According to rev-vdW-DF2, SiH2Cl* on Si-terminated tetragonal WSi2(112) with F* preadsorbed at 16.9 nm⁻² (1.24 nm² cell) (remark: the surface itself rearranges; the layer rearranges into a lower form than its reference; the layer has a lower arrangement that the search missed; may include a further rebuilding of the surface) has a net Bader charge of the adsorbate of 0.35 e, a ΔΦ (after minus before adsorption) of -0.54 eV and a harmonic ν_max of the adsorbate of 2208 cm-1.
According to r²SCAN+rVV10, SiMe3(NHSiMe3) adsorbed on bare hexagonal La2O3(0001) (coverage 0.83 per nm², intact) has a net Bader charge of the adsorbate of -0.03 e and a VL shift upon adsorption of -0.35 eV.
According to r²SCAN+rVV10, SF6 adsorbed on α-cristobalite SiO2(101) with 4.9 F per nm² (coverage 0.61 per nm², intact) has a net Bader charge of the adsorbate of -0.01 e and a VL shift upon adsorption of -0.09 eV.
According to rev-vdW-DF2, O2 on Ru(10-15) in the presence of preadsorbed acac (1.8 ligands/nm²) (1.69 nm² cell, acac: acetylacetonate) (remark: an adsorbed state may be short-lived; only a state on top of the layer, and a chemisorbed one may have been missed; it may split as it lands) has a net Bader charge of the adsorbate of -0.16 e, a ΔΦ (after minus before adsorption) of 0.42 eV and a harmonic ν_max of the adsorbate of 1386 cm-1.
According to rev-vdW-DF2, AlH3(N(CH3)3) adsorbed on Al-terminated RuAl(100) precovered with 1.9 dmbd per nm² (1.61 nm² cell, dmbd: 2,3-dimethylbutadiene) has a net Bader charge of the adsorbate of -0.58 e, a ΔΦ (after minus before adsorption) of -0.48 eV and a harmonic ν_max of the adsorbate of 3062 cm-1.
According to rev-vdW-DF2, CH3C(C)O adsorbed on Pt(111) has a net Bader charge of the adsorbate of -0.16 e, an adsorption-induced work function change at a coverage of one adsorbate per 1.29 nm² of -0.12 eV and a harmonic ν_max of the adsorbate of 3057 cm-1.
At the r²SCAN+rVV10 level, MoCl5 adsorbed on fluorinated β-Ga2O3(010), with 2.9 terminal F and 8.7 bridging F per nm² (coverage 0.73 per nm², intact) (remark: the surface is metastable, as it has a lower form; at best metastable, as a reacted form is lower in r2SCAN+rVV10) shows a net Bader charge of the adsorbate of 0.15 e, a VL shift upon adsorption of -0.96 eV and a size of the Hirshfeld-partitioned spin moment on the adsorbed species of 0.98 μB.
At the r²SCAN+rVV10 level, Ru(EtCp)2 adsorbed on fluorinated rutile TiO2(110), with 5.2 terminal F and 5.2 bridging F per nm² (coverage 0.87 per nm², intact) (remark: the gap nearly closes, so it's sensitive to the cell and method; the surface is metastable, as it has a lower form) shows a net Bader charge of the adsorbate of 0.72 e, a VL shift upon adsorption of -2.47 eV and a size of the Hirshfeld-partitioned spin moment on the adsorbed species of 0.71 μB.
At the r²SCAN+rVV10 level, RuO4 on Si0.5Ge0.5(100) whose Si–Ge dimers carry OH on Si and H on Ge, alternating sides along the row (coverage 0.82 per nm², intact) (remark: one random arrangement of the alloy; at best metastable, as a reacted form is lower in r2SCAN+rVV10; a bond of the surface opens) shows a net Bader charge of the adsorbate of -1.77 e and a VL shift upon adsorption of 0.70 eV.
According to rev-vdW-DF2, BH3 on F-precovered Rh(111) (11.9 F/nm²) (1.01 nm² cell) has a net Bader charge of the adsorbate of 0.24 e, a ΔΦ (after minus before adsorption) of -0.38 eV and a harmonic ν_max of the adsorbate of 2534 cm-1.
According to rev-vdW-DF2, H2 adsorbed on the Ir(211) surface with 2.2 preadsorbed Cp ligands per nm² (1.82 nm² cell) (remark: it may split as it lands) has a net Bader charge of the adsorbate of -0.02 e, a ΔΦ (after minus before adsorption) of 0.00 eV and a harmonic ν_max of the adsorbate of 4193 cm-1.
At the r²SCAN+rVV10 level, BF3 adsorbed at aminated monoclinic HfO2(001) (bridging NH2: 3.8 nm⁻², bridging OH: 3.8 nm⁻²) (coverage 0.95 per nm², intact) (remark: the surface is metastable, as it has a lower form) shows a net Bader charge of the adsorbate of -0.06 e and a VL shift upon adsorption of 0.85 eV.
According to r²SCAN+rVV10, SiH3(NMe2) adsorbed on TiN(111), with a full layer of F in the places of the next N (coverage 1.08 per nm², intact) (remark: an idealized termination) has a net Bader charge of the adsorbate of 0.04 e and a change in surface work function due to the adsorbate of -0.12 eV.
According to r²SCAN+rVV10, TDMAH/TaC(100) (clean surface) (coverage 0.78 per nm², intact) has a net Bader charge of the adsorbate of -0.21 e and a change in surface work function due to the adsorbate of -0.81 eV.
At the rev-vdW-DF2 level, BH3 adsorbed on Mo(110) precovered with 2.3 (Cp) per nm² (1.75 nm² cell) shows a net Bader charge of the adsorbate of -0.78 e, a ΔΦ (after minus before adsorption) of 0.16 eV and a harmonic ν_max of the adsorbate of 2084 cm-1.
According to rev-vdW-DF2, SiH3Cl adsorbed at 5.7 Cl nm⁻² precoverage on the Ni-terminated δ-Ni2Si(100) surface (axes b<a<c) (1.05 nm² cell) (remark: the layer rearranges into a higher form than its reference, and a lower one may exist) has a net Bader charge of the adsorbate of 0.09 e, a ΔΦ (after minus before adsorption) of -0.18 eV and a harmonic ν_max of the adsorbate of 2203 cm-1.
According to rev-vdW-DF2, Al(CH3)2Cl/Al-terminated θ-CuAl2(001) with 2.2 dmap nm⁻² preadsorbed (1.83 nm² cell, dmap: 1-dimethylamino-2-propoxide) (remark: the surface itself rearranges) has a net Bader charge of the adsorbate of -0.01 e, a ΔΦ (after minus before adsorption) of 0.71 eV and a harmonic ν_max of the adsorbate of 3016 cm-1.
According to rev-vdW-DF2, Co(PF3)/CoSi2(110) with mixed Co/Si termination has a net Bader charge of the adsorbate of -0.19 e, an adsorption-induced work function change at a coverage of one adsorbate per 1.21 nm² of 0.05 eV and a harmonic ν_max of the adsorbate of 823 cm-1.
According to rev-vdW-DF2, Al(CH3)2 on Al-terminated Al3Ta(110) with 7.2 Br atoms per nm² preadsorbed (1.4 nm² cell) (remark: the surface itself rearranges; the layer has a lower arrangement that the search missed; may include a further rebuilding of the surface) has a net Bader charge of the adsorbate of 0.81 e, a ΔΦ (after minus before adsorption) of -0.29 eV and a harmonic ν_max of the adsorbate of 3026 cm-1.
At the rev-vdW-DF2 level, Ir(CH2CHCH2)(CH2CCH2) on Si-terminated IrSi(011) (cell axes b < a < c) pre-covered with 15.3 Si/nm² (1.57 nm² cell) (remark: the surface itself rearranges; the layer is metastable) shows a net Bader charge of the adsorbate of -3.13 e, a ΔΦ (after minus before adsorption) of -0.28 eV and a harmonic ν_max of the adsorbate of 3080 cm-1.
At the rev-vdW-DF2 level, SiH3CH3 adsorbed on Si-terminated tetragonal MoSi2(112) precovered with 16.9 Si per nm² (1.24 nm² cell) (remark: the surface itself rearranges; the layer rearranges into a lower form than its reference; the layer has a lower arrangement that the search missed) shows a net Bader charge of the adsorbate of -0.04 e, a ΔΦ (after minus before adsorption) of -0.06 eV and a harmonic ν_max of the adsorbate of 3023 cm-1.
According to rev-vdW-DF2, SiCl4 on Si-terminated NiSi2(111) with 8.7 Cl atoms per nm² preadsorbed (1.15 nm² cell) (remark: the surface itself rearranges) has a net Bader charge of the adsorbate of 0.01 e, a ΔΦ (after minus before adsorption) of -0.01 eV and a harmonic ν_max of the adsorbate of 595 cm-1.
At the rev-vdW-DF2 level, TaBr5 on Si-terminated TaSi2(10-12) with 6.5 Br atoms per nm² preadsorbed (1.53 nm² cell) shows a net Bader charge of the adsorbate of 0.00 e, a ΔΦ (after minus before adsorption) of -0.20 eV and a harmonic ν_max of the adsorbate of 278 cm-1.
At the rev-vdW-DF2 level, SiH2I2 adsorbed on Co/Si-terminated CoSi(100) precovered with 13.7 Si per nm² (1.17 nm² cell) shows a net Bader charge of the adsorbate of -0.04 e, a ΔΦ (after minus before adsorption) of -0.01 eV and a harmonic ν_max of the adsorbate of 2178 cm-1.